DFT results

[rev-vdW-DF2] α-cristobalite SiO2(101) with 4.9 single silanols per nm², band of the wag of CH2 bonded to C and N (mixed with the twist of CH2 bonded to C and N; 2 modes per cell) at the reacting site after the step O-SiMe3* + SiH2(NEt2)2 → O-SiH2(NEt2)* + SiMe3(NEt2) (earlier: SiMe3(NMe2) binds at O-H and loses NMe2 as HNMe2), 1.6 nm² cell (remark: not checked against measurements; the product may have lower forms): infrared band strength per cell for out-of-plane polarisation = 4.8 km/mol